Task: estimate the r²SCAN result for C-on-O substitutional defect near the amorphous Al2O3/amorphous In3GaZn2O8 heterointerface (2.3 Å into the amorphous In3GaZn2O8 from interface 1) (remark: one site in one model; shallow levels aren't counted; includes a wider rearrangement of the stack).
Answer: only stable charge state within the gap of amorphous In3GaZn2O8 6 e

Task: estimate the LAK on r2SCAN geometries result for an H atom (neighbours Ga at 1.56 Å (which has 4 O); nearest O at 2.42 and 2.55 Å) at interstitial H (charge -1; as H on metal; nearest metals Ga at 1.6 Å, In at 2.5 Å, Ga at 2.7 Å, Ga at 2.8 Å and In at 3.5 Å) in amorphous InGaO_x (In/Ga = 1/2) (remark: such values missed their lab check, which had only other elements; a learned potential made the glass; usually not the lowest form at this charge; includes a lasting rearrangement of the glass).
Answer: ²H quadrupolar coupling constant (C_Q) 0.085 MHz and asymmetry parameter of the nuclear quadrupole interaction 0.08

Q: What does ωB97M-V/C-PCM//B3LYP-D4 give for aqueous Si-Si bond oxidation by H2O2 with added HCl in the SiH(SiH3)F-SiH3 cluster used to model silicon (3 further explicit waters, etchant at 1 mol/L, its parts already together, an alternative to the lowest path found, one-step oxidation) (remark: this method missed its lab check)?
A: The ΔG‡(25 °C, largest rise from reactants or any earlier minimum) is 107.7 kJ mol⁻¹.

Q: What does HSE06 give for H_i point defect near the interface of a-La2O3 on a-HfO2 (1.2 Å into the amorphous La2O3 from interface 1, bonded to 1 O at charge +1, bonded to 3 La at charge -1) (remark: one site in one model; a metastable level; includes a wider rearrangement of the stack; the H stays a proton, with its electrons on the stack's own atoms; not converged with the cell's size; this method missed its lab check)?
A: The (0/-1) charge transition level above the a-HfO2 VBM is 2.61 eV and the energy from the 0/-1 transition level up to the amorphous HfO2 CBM is 2.95 eV.

Task: estimate the r²SCAN result for vacancy-mediated migration of K in Al3Ni2 [P-3m1, trigonal] (on Ni's site, paired with a vacancy of Ni) (remark: this method missed its lab check; an upper bound).
Answer: Ea for diffusion at constant cv 0.65 eV

Q: What does PBEsol on HSE06 geometries give for N on O's site next to Sr on Hf's site in HfZrO4 [Pc] (polar orthorhombic phase, Hf and Zr in alternate (001) planes, charge +2, spin 1/2, on the O site with 2 Hf and 1 Zr at a mean 2.11 Å, about C1 symmetry, nucleus: Zr with 7 O at 2.05 to 2.44 Å, 3.3 Å from the atom with the most spin) (remark: the isotropic part lacks core polarization)?
A: The ⁹¹Zr anisotropic hyperfine coupling constant b (A∥ = a + 2b) is -2.33 MHz.

Task: estimate the ωB97M-V//r2SCAN+rVV10 result for octafluorocyclobutane adsorbed on hydroxylated β-Ga2O3(010), with 5.8 terminal OH and 5.8 bridging OH per nm² (coverage 0.73 per nm², intact) (remark: not checked against measurements).
Answer: binding energy to the surface (negative if bound) -0.57 eV

Q: What does r2SCAN+rVV10 give for the band of the O-H stretch of weakly hydrogen-bonded OH bonded to Si (4 modes per cell) at the reacting site after the step O-H* + MoOCl4 → O-MoOCl3* + HCl on α-cristobalite SiO2(101) with 4.9 single silanols per nm² (1.6 nm² cell) (remark: such values missed their lab check in r2SCAN+rVV10; the product may have lower forms; rough for a hydrogen-bonded group)?
A: The anharmonic vibrational frequency in the Morse approximation is 3555 cm⁻¹.

Q: What does DD-PBE0 on HSE06 geometries give for Os incorporated on the Si sublattice in β-Si3N4 (charge +2, spin 1, about Cs symmetry, nucleus: Si with 4 N at 1.70 to 1.78 Å, 2.96 Å from the atom with the most spin) (remark: the ground state is unsure; the isotropic part lacks core polarization)?
A: The isotropic HFCC of ²⁹Si is -13.9 MHz and the A_dip(²⁹Si) (A∥ = A_iso + 2A_dip) is -1.40 MHz.

Task: estimate the HSE06-D3(BJ)//r2SCAN+rVV10 result for the reaction Zr(C2H5)3* + F* → Zr vacancy + ZrF(C2H5)3(g) at a top Zr atom (originally bonded to 6 F) on β-ZrF4(-111) (1.80 nm² cell) (remark: not checked against measurements).
Answer: energy required for desorption of the etch product 1.67 eV

Task: estimate the ωB97M-V/SMD//B3LYP-D4 result for aqueous OH⁻ etching of the Si-O bond of SiH3-OH (3 further explicit waters, etchant at 1 mol/L, associative path) (remark: this method missed its lab check; the change with temperature is unreliable).
Answer: ΔG‡(80 °C, largest rise from reactants or any earlier minimum) 51.4 kJ mol⁻¹ and log10 of the per-bond transition state theory rate in s⁻¹ at 80 °C in 1 M etchant 5.3

Q: What does HSE06 on r2SCAN geometries give for sulfur on the antimony sublattice at the Sb-core 30° Shockley partial dislocation in GaSb [F-43m, cubic] (Burgers vector 1/6⟨112⟩, line along ⟨110⟩, glide plane (111), core structure: glide set, with its core atoms paired along the line, one defect per 17.3 Å of line) (remark: not checked against measurements; an electronic state is unsure)?
A: The most stable charge state at the dislocation core with the Fermi level at mid-gap is -1 e and the equilibrium charge state q in the bulk for EF = E_VBM + Eg/2 is 1 e.